DFT results

[r²SCAN] alpha-cristobalite AlPO4: E − E(P6422) = -3.65 meV per atom